Computed values

| Crystal | Symmetry | Functional | Remark | ΔH_mix relative to Mo2STe3 (Pmn21) and Mo2SSe3 (Pmn21) [meV per atom] |
|---|---|---|---|---|
| ordered MoS0.5Te1.25Se0.25 | Pm | LDA | doubtful: it includes the strain energy of another functional's geometry | -0.848 |